Simulation summary

formula	space group	functional	conduction-band effective mass [m₀]
Cd4BeSeTe4	I-4m2	DFT-PBEsol	0.09